Computed values

| compound | space group | system | method | remark | result | experiment |
|---|---|---|---|---|---|---|
| HfNbF6 | I4/mmm, No. 139 | - | OFR2 | - | DOS within ~0.4 eV of EF 0.873 states/eV per atom | - |
| Be2ZnCd2SSe4 | Cc, No. 9 | P1 order with 58% unlike pairs | r2SCAN | - | formation enthalpy -0.81 eV atom⁻¹ | - |
| Cd8S6TeSe | Pm, No. 6 | - | Stillinger-Weber (force field) | - | lowest ω_opt(Γ) (< 0 if imaginary) 78.60 cm^-1 | - |
| LuZnSn2 | P4/nmm, No. 129 | - | WC | - | formation enthalpy -0.41 eV atom⁻¹ | - |
| MnCo2Sn | Fm-3m | +0.5% biaxial strain in the (111) plane | HSEsol | - | DOS within ~0.2 eV of EF 0.553 states/eV per atom; near-EF spin polarization -48.20 %; highest spin moment of any atom 3.788 μ_B | unstrained MnCo2Sn (L2_1, Fm-3m): ordered moment = 3.6 μB (for Mn) |
| Ta7Cr | I4/mmm | - | r2SCAN-L | - | DOS within ~0.2 eV of EF 1.288 states/eV per atom | - |
| C24H16F4I2N2 | P-1, No. 2 | +2.4% uniaxial strain along [010], other dimensions held | MS-PBEl | doubtful | me* 6.91 m₀ | - |
| open-framework Si (Si24) | Cmcm, No. 63 | +1.6% uniaxial strain along [001], other dimensions held | GLLB-SC | - | computed Eg 0.97 eV | unstrained Si (orthorhombic o-Si24 (CAS zeolite type), Cmcm): band gap = 1.3 eV (quasidirect, approximate) |
| TlNiAlF6 | P312 | +2.4% biaxial strain in the (0001) plane | mBJ | - | magnetic moment 0.22 μB/atom | - |
| GeHfO3 | Pm-3m, No. 221 | at 9 GPa | MS-PBEl | - | computed Eg 1.69 eV | - |
| TaZnAl2 | I4/mmm, No. 139 | - | HSE12s | without LO-TO splitting | maximum zone-center phonon frequency (no LO-TO splitting) 347 cm^-1 | - |
| MgHgZn2Te4 | Ama2, No. 40 | - | r2SCAN-L | doubtful: it includes the strain energy of another functional's geometry | formation enthalpy -0.53 eV atom⁻¹ | - |